First-principles data

Zr(NEtMe)4 adsorbed on Si(111), with one CH3 on each top Si atom (coverage 0.65 per nm², intact) was studied in RPBE-D3//r2SCAN+rVV10 (remark: not checked against measurements), where its electronic adsorption energy ΔE_ads, exothermic negative equals -0.62 eV.
Within harmonic transition-state theory on optB88-vdW//rev-vdW-DF2, splitting of CH₃CCCCH₂* into CH₃CC* + CH₂C* on the mixed aluminum/rhodium-terminated RhAl(110) surface (remark: the same calculation in rev-vdW-DF2 missed its lab check on barriers) is found to have a log10 k_fwd (s⁻¹) at 200 °C of 0.0, a log10 k_fwd (s⁻¹) at 300 °C of 2.4, a log10 k_fwd (s⁻¹) at 400 °C of 4.1 and a log10 of the reverse reaction rate per site in s⁻¹ at unit coverages and 300 °C of 4.5.
diffusion of the Co self-interstitial in bulk CoSi2 was studied in r2SCAN (remark: this method missed its lab check), where its activation barrier for migration equals 2.70 eV.
Within rev-vdW-DF2//r2SCAN+rVV10, the reaction HfCpCl3 → HfCl3* + C5H5* (HfCpCl3 = trichloro(cyclopentadienyl)hafnium) on clean (001) surface of C54-type TiSi₂ (1.57 nm² cell) (remark: r2SCAN+rVV10 missed its lab check on barriers; a higher saddle may lie on the way; includes a rearrangement of the surface; other bonds change too; the slab has a lower form) is found to have a surface reaction barrier starting from the adsorbed state of 0.34 eV.
An O atom (bonded to 2 In and 2 Zn at 1.98 to 2.32 Å) in amorphous In-Ga-Zn-O (In:Ga:Zn = 1:1:4) (defect-free, quenched sample 3) was studied in r2SCAN with semicore states (remark: such values missed their lab check; a learned potential made the glass), where its nuclear quadrupole coupling constant C_Q of ¹⁷O equals 1.61 MHz.
Within PBE0-D3(BJ)//ωB97X-D3(BJ), the electron-induced loss of a singly charged chlorine cation from gas-phase SF₄Cl leaving neutral SF₄ and 2 free electrons (remark: not checked against measurements) is found to have a reaction threshold energy from thermochemistry at 0 K of 13.40 eV.
Within HSE06 (partly with r2SCAN force constants) + T-matrix and Boltzmann transport, Al replacing In in bixbyite In₂O₃ [Ia3̄] (S6-symmetric In site, charge +2, no free-carrier scattering) (remark: the same calculation in r2SCAN missed its lab check on dopants that give free carriers; the defect's scattering is probably a little low; rough, as it's largely extrapolated to long waves; rough, as an atom is too loosely held to be harmonic) is found to have a phononic thermal conductivity at room temperature with 1 × 10²¹ defects per cubic centimetre of 3.07 W m⁻¹ K⁻¹.
Within DD-RSH-CAM, Si at an interstitial site in ordered Hf₀.₅Zr₀.₅O₂ [P1̄] (an ordered alloy) is found to have a d_NN(Si–O) at q = +4 of 1.67 Å, a d_NN(Si–O) at q = +2 of 1.65 Å and a d_NN(Si–O) at q = 0 of 1.75 Å.
Within r2SCAN, Ge:As (Fd-3m, [As] = 6.8×10²⁰ cm⁻³, 1.56% of Ge sites) (periodic array of neutral dopants, at the undoped r2SCAN lattice, no spin-orbit coupling, conduction band edge taken at L) (remark: the same calculation in HSE06 missed its lab check; the sampled k-points may miss some valleys) is found to have a Fermi energy referenced to the VBM of 0.805 eV, a blue shift of the absorption edge of 0.451 eV, an electron optical effective mass of 0.174 m_0 and an unscreened plasma energy ħω_p of 2.33 eV.
Co on Ti's site in cubic SrTiO3 [Pm-3m] (in the growth that favours it most, with chemical potentials relative to the elements of -1.92 eV for Co and -8.87 eV for Ti) was studied in r2SCAN with HSE06 band edges (remark: not converged with the cell's size; not checked against measurements), where its formation energy in the -3 charge state with the Fermi level at the valence band maximum equals 7.33 eV.
Within scalar-relativistic r2SCAN, an isolated pair of neutral Cl and Ge atoms (lowest electronic state found, relative to the separate atoms) (remark: not checked against measurements) is found to have an interaction energy ΔE_int at 0.5 Å of 1068.3 eV, an interaction energy ΔE_int at 0.6 Å of 582.2 eV, an interaction energy ΔE_int at 0.7 Å of 333.9 eV, an interaction energy ΔE_int at 0.8 Å of 205.2 eV, an interaction energy ΔE_int at 0.9 Å of 132.4 eV and an interaction energy ΔE_int at 1 Å of 87.05 eV.
the gas-phase ion-pair formation e⁻ + Ru(PhEt)(cod) → Ru(PhEt)⁻ + cod⁺ + e⁻ (PhEt: ethylbenzene, cod: 1,5-cyclooctadiene) was studied in ωB97M-V//ωB97X-D3(BJ) (remark: not checked against measurements), where its reaction threshold energy from thermochemistry at 0 K equals 11.86 eV.